Calculated properties

Formula; System; Method; Remark; Result
gaseous CHF2O; name: difluoromethoxy radical; binary-encounter-Bethe (BEB) theory on Hartree-Fock orbitals with an ωB97M-V threshold; -; maximum total electron-impact ionization cross section 4.85 Å²
gaseous InF3; name: indium trifluoride; ωB97X-D3(BJ); -; "central atom–ligand distance d(In–F) 1.921 Å; fluorine–indium–fluorine angle 120 deg"
clean Mo(110); NH3 adsorbed, 1.12 nm² supercell; transition-state theory on optB88-vdW//r²SCAN+rVV10; not checked against measurements; "Arrhenius E_a for molecular desorption at 250 °C 0.99 eV; log10 of the first-order rate constant for molecular desorption in s⁻¹ at 150 °C 3.3; log10 of the first-order rate constant for molecular desorption in s⁻¹ at 250 °C 5.6; log10 of the first-order rate constant for molecular desorption in s⁻¹ at 350 °C 7.1; log10 of the first-order rate constant for molecular desorption in s⁻¹ at 450 °C 8.2"
reaction C2* → 2 C* on Al/Sc-terminated Al3Sc(111) precovered with 13.8 Al per nm²; surface cell area 1.16 nm²; optB88-vdW//rev-vdW-DF2; the same calculation in rev-vdW-DF2 missed its lab check on clean surfaces' barriers; "activation energy from the adsorbed reactant 0.32 eV; reverse E_a relative to isolated adsorbed products 1.42 eV; transition-state destabilisation relative to the clean surface, both energies referenced to the gas (positive = less stable) -0.55 eV"